DFT results

## Fe3Ni7 (C2/m)
LDA results
D(E) averaged from about 0.2 eV below to about 0.2 eV above EF: 0.875 states/eV per atom
spin polarization near the Fermi level: -62.58 %
largest local magnetic moment (spin contribution): 2.835 μ_B

## TaNbN (P21/m), (001) surface, 10.8 Å film
LDA results
D(E) averaged from about 0.2 eV below to about 0.2 eV above EF: 0.744 states/eV per atom

## body-centered cubic Au, (311) facet, 12.2 Å film
OFR2 results
D(E) averaged from about 0.2 eV below to about 0.2 eV above EF: 0.279 states/eV per atom

## Ga1 Mn1 Si1 (I4/mmm, no. 139)
PBEsol results
D(E) averaged from about 0.2 eV below to about 0.2 eV above EF: 0.662 states/eV per atom
G_Hill: 78.89 GPa
Hill Young's modulus EH: 201.6 GPa
elastic constant C11: 257.3 GPa
elastic constant C12: 111.9 GPa
elastic constant C13: 90.99 GPa

## Cr3Co, (001) film, about 8 Å thick ({110} on the underlying cubic axes)
vdW-DF2 results
remark: doubtful
D(E) averaged from about 0.2 eV below to about 0.2 eV above EF: 1.263 states/eV per atom
spin polarization near the Fermi level: 25.75 %
largest local magnetic moment (spin contribution): 1.039 μ_B

## In1 Sb2 Se1 (R3m, no. 160), 2D sheet, 1 layer
rVV10 results
D(E) averaged from about 0.2 eV below to about 0.2 eV above EF: 0.621 states/eV per atom

## Ag2 Cu1 In4 (C2/m, no. 12), (001) facet, 10.5 Å film
LDA results
remark: doubtful
D(E) averaged from about 0.2 eV below to about 0.2 eV above EF: 0.428 states/eV per atom

## Ir1 Si1 Sr1 (P2₁3, no. 198), (001) facet, 6.4 Å film
LDA results
D(E) averaged from about 0.2 eV below to about 0.2 eV above EF: 0.446 states/eV per atom

## In5 Ta1 Ti6 (Cmmm, no. 65), (010) facet, 13.1 Å film
vdW-DF2 results
D(E) averaged from about 0.2 eV below to about 0.2 eV above EF: 1.168 states/eV per atom

## Nb1 Zr2, (100) slab, about 8 Å thick, with Ta for the outermost Nb
PBEsol results
D(E) averaged from about 0.2 eV below to about 0.2 eV above EF: 1.479 states/eV per atom

## Ag1 Al2 Pt1 Ti2 (P6̄m2, no. 187), (112̄0) facet, 6.6 Å film
PBEsol results
D(E) averaged from about 0.2 eV below to about 0.2 eV above EF: 1.005 states/eV per atom

## Ba2In (Pnma), (100) surface, 7.8 Å film
r2SCAN results
D(E) averaged from about 0.2 eV below to about 0.2 eV above EF: 1.339 states/eV per atom

## Ge1 Ni5 S2 (I4/mmm, no. 139), 2D sheet, 2 layers
HSE06 results
D(E) averaged from about 0.2 eV below to about 0.2 eV above EF: 0.420 states/eV per atom

## Co2 Ga3 Mn1 (P4/mmm, no. 123), (110) facet, 5.9 Å film
HSE06 results
D(E) averaged from about 0.2 eV below to about 0.2 eV above EF: 0.167 states/eV per atom
spin polarization near the Fermi level: 22.64 %
largest local magnetic moment (spin contribution): 4.084 μ_B

## Ag4 La5 (C2/m, no. 12), (010) facet, 6.0 Å film
vdW-DF-cx results
D(E) averaged from about 0.2 eV below to about 0.2 eV above EF: 1.286 states/eV per atom

## Pd2 Pt4 V1 (C2/m, no. 12), (110) facet, 3.5 Å film
HSE06 results
D(E) averaged from about 0.2 eV below to about 0.2 eV above EF: 0.375 states/eV per atom

## In2 Te1 (Cmcm, no. 63), (010) facet, 19.4 Å film
r2SCAN results
D(E) averaged from about 0.2 eV below to about 0.2 eV above EF: 0.325 states/eV per atom

## Ge1 Pd2 Sc2 (C2/c, no. 15), (110) facet, 9.5 Å film
PBEsol results
D(E) averaged from about 0.2 eV below to about 0.2 eV above EF: 0.695 states/eV per atom

## TiIrO4 (Pmn21), (100) surface, 9.2 Å film
LDA results
D(E) averaged from about 0.2 eV below to about 0.2 eV above EF: 0.490 states/eV per atom

## half-Heusler ZrNiBi
r2SCAN+rVV10 results
D(E) averaged from about 0.2 eV below to about 0.2 eV above EF: 0.600 states/eV per atom
mean Fermi speed: 4.765 10⁵ m/s

## CaMgAgGa (F-43m), (110) surface, 7.3 Å film
r2SCAN+SOC results
D(E) averaged from about 0.2 eV below to about 0.2 eV above EF: 0.514 states/eV per atom

## HfZrAg2 (P4mm), (110) surface, 4.8 Å film
v2-sregTM results
D(E) averaged from about 0.2 eV below to about 0.2 eV above EF: 1.189 states/eV per atom

## Ba1 Ga2 La1 Pd2 (P3̄m1, no. 164), (112̄0) facet, 9.0 Å film
PBEsol results
remark: doubtful
D(E) averaged from about 0.2 eV below to about 0.2 eV above EF: 0.741 states/eV per atom

## La1 P2 Ru2 (I4/mmm, no. 139), (101) facet, 7.5 Å film
PBEsol results
D(E) averaged from about 0.2 eV below to about 0.2 eV above EF: 0.790 states/eV per atom